DFT results

compound  space group  system  theory  remark  result
Ta15W  Pm-3m  -  HSEsol  -  density of states N(E) averaged over approximately E_F ± 0.4 eV 1.017 states/eV per atom
Sr6RhPt  P-31c  -  HSE06  -  density of states N(E) averaged over approximately E_F ± 0.4 eV 0.524 states/eV per atom
PtAl4Si  P4/mmm  -  HSE12s  -  density of states N(E) averaged over approximately E_F ± 0.4 eV 0.245 states/eV per atom
La4GePTe2  P2/m  -  HSE06  -  density of states N(E) averaged over approximately E_F ± 0.4 eV 0.274 states/eV per atom
WPtAl  I-4m2  neutral V_Al center (next to 4 Al, 4 Pt and 4 W), 24-atom host supercell  r2SCAN  -  density of states N(E) averaged over approximately E_F ± 0.4 eV 0.501 states/eV per atom
HfZr2TiSe8  P3m1  Te_Se center (site 7 of 8), on 1 of 32 sublattice sites  rVV10  -  density of states N(E) averaged over approximately E_F ± 0.4 eV 0.248 states/eV per atom
W5MoIr5Cu  Pm  vanadium-on-W substitution (site 5 of 5), on 1 of 10 sublattice sites  r2SCAN  -  density of states N(E) averaged over approximately E_F ± 0.4 eV 0.603 states/eV per atom
Sr2Ag5Zn5  Pmmm  Zr_Sr center (next to 10 Ag and 8 Zn), on 1 of 4 sublattice sites  r²SCAN+D3(BJ)-ATM  -  density of states N(E) averaged over approximately E_F ± 0.4 eV 0.457 states/eV per atom
Ru2RhCo5  P3m1  -  HISS  -  density of states N(E) averaged over approximately E_F ± 0.4 eV 0.351 states/eV per atom; spin polarization near E_F -19.36 %; largest atomic spin magnetic moment 2.345 μ_B
Hf4Co7Ge6  Im-3m  Pb_Ge center, on 1 of 12 sublattice sites  PBEsol  -  density of states N(E) averaged over approximately E_F ± 0.4 eV 0.536 states/eV per atom
Mg2Y3Al  P-3m1  -  HSE06  -  density of states N(E) averaged over approximately E_F ± 0.4 eV 0.670 states/eV per atom
Pt3B  P222_1  -  HSE06  -  density of states N(E) averaged over approximately E_F ± 0.4 eV 0.347 states/eV per atom
MoCoGe  Pnma  -  r2SCAN  -  density of states N(E) averaged over approximately E_F ± 0.4 eV 0.857 states/eV per atom
Re8CrFeSi6  I-42m  -  TASK  -  density of states N(E) averaged over approximately E_F ± 0.4 eV 0.650 states/eV per atom; spin polarization near E_F -9.52 %; largest atomic spin magnetic moment 2.759 μ_B
LaRuIn5  P4/mmm  neutral V_La center, 28-atom host supercell  PBEsol  -  density of states N(E) averaged over approximately E_F ± 0.4 eV 0.549 states/eV per atom
Mg14NbCu  P-6m2  -  rev-vdW-DF2  -  density of states N(E) averaged over approximately E_F ± 0.4 eV 0.426 states/eV per atom
Sc5Ga2Sn  Fmmm  Zn substituting for Sn, 1 in 4  r2SCAN  -  density of states N(E) averaged over approximately E_F ± 0.4 eV 0.977 states/eV per atom
TiRhCu4  F-43m  -  PBEsol  -  density of states N(E) averaged over approximately E_F ± 0.4 eV 0.633 states/eV per atom
Ir3Rh2  I4/mmm  Mn_Rh center, on 1 of 10 sublattice sites  HSEsol  -  density of states N(E) averaged over approximately E_F ± 0.4 eV 0.752 states/eV per atom; spin polarization near E_F 3.02 %; total magnetization of the cell 3.643 μ_B; largest atomic spin magnetic moment 4.107 μ_B
InAu3Sn3  R-3  -  HSE06  -  density of states N(E) averaged over approximately E_F ± 0.4 eV 0.365 states/eV per atom
MnPd10  C2/m  -  GAM  -  density of states N(E) averaged over approximately E_F ± 0.4 eV 1.257 states/eV per atom; spin polarization near E_F -16.04 %; largest atomic spin magnetic moment 4.093 μ_B
Hf3TiBi2P2  P3m1  Sb_Bi center (next to 6 Hf), on 1 of 8 sublattice sites  r²SCAN+SOC  -  density of states N(E) averaged over approximately E_F ± 0.4 eV 0.322 states/eV per atom
Ti3Pt4Si4  C2/m  neutral Pt vacancy, 33-atom cell  HSE06  -  density of states N(E) averaged over approximately E_F ± 0.4 eV 0.319 states/eV per atom
YCuP  I4_1md  -  HSE06  -  density of states N(E) averaged over approximately E_F ± 0.4 eV 0.326 states/eV per atom
V2W3CN4  P3m1  neutral v_W center (site 3 of 3), 40-atom host supercell  BEEF-vdW  -  density of states N(E) averaged over approximately E_F ± 0.4 eV 0.226 states/eV per atom
Ba8ZnGa2  C2/m  -  HSEsol  -  density of states N(E) averaged over approximately E_F ± 0.4 eV 0.769 states/eV per atom
Si3GeSn2  P3m1  neutral V_Si center (site 6 of 6), 36-atom host supercell  r2SCAN  doubtful: a label or description may not fit the structure that was computed  density of states N(E) averaged over approximately E_F ± 0.4 eV 0.208 states/eV per atom
IrCuAl2  Cmme  Sn_Al center (12-fold site), on 1 of 24 sublattice sites  r²SCAN+SOC  -  density of states N(E) averaged over approximately E_F ± 0.4 eV 0.138 states/eV per atom
TiCoSi  P-62m  Mn_Si center (next to 6 Co and 3 Ti), on 1 of 9 sublattice sites  HSE06  -  density of states N(E) averaged over approximately E_F ± 0.4 eV 0.371 states/eV per atom; spin polarization near E_F 3.31 %; total magnetization of the cell 11.34 μ_B; largest atomic spin magnetic moment 3.389 μ_B
Zr3Ti3FeSe2  P31m  -  HSE06  -  density of states N(E) averaged over approximately E_F ± 0.4 eV 0.466 states/eV per atom
Y4CoCu3  Pmm2  -  r²SCAN+rVV10  -  density of states N(E) averaged over approximately E_F ± 0.4 eV 0.798 states/eV per atom
ScGe2  C2/c  Zr substituting for Sc, 1 in 10  r2SCAN  -  density of states N(E) averaged over approximately E_F ± 0.4 eV 0.360 states/eV per atom